DFT results

- CdGa4Sb4Se [R3m], electrons: HSE06 with spin–orbit coupling S (600 K, doping 1e+18 cm⁻³) -255 μV/K, S (600 K, doping 1e+19 cm⁻³) -150 μV/K, S (600 K, doping 1e+20 cm⁻³) -123 μV/K
- CdBeTe2 [I-42d], holes: r2SCAN with spin–orbit coupling S (600 K, doping 1e+18 cm⁻³) 558 μV/K, S (600 K, doping 1e+19 cm⁻³) 361 μV/K, S (600 K, doping 1e+20 cm⁻³) 179 μV/K, S (600 K, doping 1e+21 cm⁻³) 63 μV/K
- Nb2BaO6 [Pbam], hole transport: r2SCAN with spin–orbit coupling S (600 K, doping 1e+18 cm⁻³) 762 μV/K, S (600 K, doping 1e+19 cm⁻³) 564 μV/K, S (600 K, doping 1e+20 cm⁻³) 367 μV/K, S (600 K, doping 1e+21 cm⁻³) 178 μV/K
- SnPtSe [Pca2_1], electrons in the conduction band: r2SCAN with spin–orbit coupling (remark: The undoped crystal's own electrons and holes change the coefficient by 10 μV/K or more up to 10¹⁸ per cm³ at 600 K and up to 10¹⁹ at 900 K, and the second set's often at heavier doping and lower temperature too. Those values hang on the gap, and on giving electrons and holes the same relaxation time. r2SCAN usually makes a gap too narrow. HSE06 gives these bands a gap of 0.67 eV) S (600 K, doping 1e+18 cm⁻³) -344 μV/K, S (600 K, doping 1e+19 cm⁻³) -315 μV/K, S (600 K, doping 1e+20 cm⁻³) -163 μV/K, S (600 K, doping 1e+21 cm⁻³) -70 μV/K